Crystal & Space group & Theory & Cell volume per atom [Å^3/atom] \\
\hline
Li₄SiGeO₆ & Cm & rigid-ion Morse (force field) & 10.5 \\